With DFT-PBEsol, we obtain for a neutral Ge-on-Mn antisite (site 1 of 3) in Mn4Fe2GeSi (space group P-4m2) (32-atom cell) (remark: doubtful) a D(E) averaged from about 0.4 eV below to about 0.4 eV above E$_{F}$ of 0.681 states/eV per atom, a DOS spin polarization near E$_{F}$ of 52.52 %, a net spin magnetic moment per cell of 13.39 μ_B and a maximum spin magnetic moment on a single atom of 2.323 μ_B. Calculations on the (110) surface of TiPtCuAl (space group F-43m) (4.3 Å film) with mTASK yield a calculated band gap of 0.0 eV. With MACE-MPA-0 (machine-learned potential), we obtain for a neutral O vacancy (5-fold site) in Cd6SnO8 (space group Fm-3m) (30-atom cell, from the pure elements) a defect formation energy of 3.6 eV. Calculations on a neutral Ru-on-Al antisite (next to 10 Al and 1 Ru) in RuNiAl12 (space group Amm2) (42-atom cell) with DFT-HSE06 yield a D(E) averaged from about 0.4 eV below to about 0.4 eV above E$_{F}$ of 0.298 states/eV per atom. Calculations on tetragonal CaMnRuSi$_{2}$ (space group I$\bar{4}$m2) with PBEsol+DMFT yield a maximum PM-phase persistent d-shell moment of 2.566 μ_B and an instantaneous d-shell moment (maximum over sites) of 2.963 μ_B. With SevenNet-l3i5 (machine-learned potential), we obtain for Al substituting for B in TiB (space group Pnma) (1 in 16) a substitutional energy of 3.1 eV. With DFT (LDA), we obtain for trigonal AlNbCN(11$\bar{2}$0) surface (space group P3m1) (6.4 Å film) an E$_{vac}$ − E$_{VBM}$ of 4.0 eV. With DFT-HSE06, we obtain for Au-site Ni in tetragonal SrCa$_{2}$Au (space group P4/mmm) (1 in 8) a D(E) averaged from about 0.4 eV below to about 0.4 eV above E$_{F}$ of 0.742 states/eV per atom.